Compound  Space group  System  Functional  Remark  Result
intermetallic MnRh₂Ga  Fm3̄m  +0.75% axial strain in the [001] direction  HSE06  without LO-TO splitting  highest optical phonon frequency at Γ 246 cm^-1
LiTeO3F  C2/m  -  SevenNet-l3i5+D3(BJ) (machine-learned potential)  doubtful: it relaxed to a cell whose proportions differ from the given one's by over 8%  formation energy per atom -1.38 eV per atom
RbCdIrBrCl5  P1  -  MACE-MPA-0+D3(BJ) (machine-learned potential)  -  transverse elastic wave velocity in the polycrystal 1.352 km s⁻¹; Debye temperature from elastic constants 144.7 K
BeHF  I2₁2₁2₁  (100) biaxial strain, ε = -3%  r²SCAN+D3(BJ)  -  lowest ω_opt(Γ) (< 0 if imaginary) 144.2 cm^-1; ⟨ε_∞⟩ 2.174; zero-frequency electronic refractive index (directional average) 1.475